DFT results

We ran r²SCAN+rVV10 on AgZnInTe3 (Cm, monoclinic) and found that its volume is 32 Å³/atom. We ran Boltzmann equation in r²SCAN on Cu3GeO4 (P2/m, monoclinic) (temperature: 300) and found that its mean width of the phonons, as a share of their frequency, at 300 K by the Boltzmann equation in r2SCAN is 2.28 % and its share of the lattice thermal conductivity that is tunnelling between modes at 300 K by the Boltzmann equation in r2SCAN is 2.16 %. We ran r²SCAN+U on Al2CrMoO6 (P-3m1) and found that its bulk modulus is 223 GPa. We ran r2SCAN meta-GGA on the (001) surface of ramsdellite TiO2 (Pnma) and found that its surface energy is 0.6 J/m2. Experiment gives TiO2 (rutile, P42/mnm) a mean surface energy of 2.2 J/m² (anhydrous surface). When α-CsSb (P212121) is calculated with r2SCAN meta-GGA, the bulk modulus is 12 GPa. When the (01-13) surface of Li3Pd2Tl4 (P-3m1) is calculated with r2SCAN meta-GGA, the work function is 3.8 eV. When TlSc4Te7 (P-3m1, trigonal) is calculated with r2SCAN meta-GGA, the shear modulus is 12 GPa and the Young's modulus is 32 GPa. When ZnBeTe2 (P3m1, trigonal) is calculated with r2SCAN meta-GGA, the bulk modulus is 54 GPa. When MnRhZr2Te2 (P-4m2) is calculated with r2SCAN meta-GGA, the electronic permittivity by r2SCAN is 19.66. When Ba3Dy2Zn2As2O5 (P42/mnm) is calculated with HSE06 hybrid DFT (remark: 4f levels left out), the calculated least direct gap is 0.69 eV. We ran r2SCAN meta-GGA on calcite-type AlBO3 (temperature: 300) and found that its lattice thermal conductivity in its best direction at 300 K by the Boltzmann equation in r2SCAN is 45.23 W/(m K), its mean lattice thermal conductivity with one isotope of each element at 300 K by the Boltzmann equation in r2SCAN is 44.99 W/(m K), its share of the heat-carrying phonons' scattering that is by four-phonon collisions at 300 K by the Boltzmann equation in r2SCAN is 3.3 %, its free path beyond which half of the heat is carried at 300 K by the Boltzmann equation in r2SCAN is 36.5 nm, its lattice thermal conductivity along a at 300 K by the Boltzmann equation in r2SCAN is 45.23 W/(m K) and its lattice thermal conductivity along b at 300 K by the Boltzmann equation in r2SCAN is 45.23 W/(m K). When La3AlO6 (Cmc2_1, orthorhombic) is calculated with HSE06 hybrid DFT, the calculated band gap is 5.8 eV. We ran G0W0 from PBEsol on Fe2CoRh (P4/mmm, tetragonal) and found that its lifetime of electrons at 2 eV by G0W0 from PBEsol is 2.2 fs, its inelastic mean free path of electrons at 2 eV by G0W0 from PBEsol is 1.5 nm, its inelastic mean free path of electrons at 5 eV by G0W0 from PBEsol is 1.1 nm, its lifetime of holes at 2 eV by G0W0 from PBEsol is 5.1 fs, its inelastic mean free path of holes at 2 eV by G0W0 from PBEsol is 0.7 nm and its ratio of majority to minority electrons' paths at 2 eV by G0W0 from PBEsol is 22.1. We ran linear response in r²SCAN on ZrNbC (P4/nmm, tetragonal) (spin-orbit: if heavy) and found that its electron-phonon coupling λ in r2SCAN, with any correction for spin-orbit coupling is 0.91. We ran r²SCAN+rVV10 on SnBi4Sb4Se (I4, tetragonal) and found that its mean absorption of a small sphere in water from 400 to 700 nm is 6.6 μm² per μm³. We ran r2SCAN meta-GGA on LiTl2GaF6 (Fm-3m, cubic) and found that its volume is 14 Å³/atom.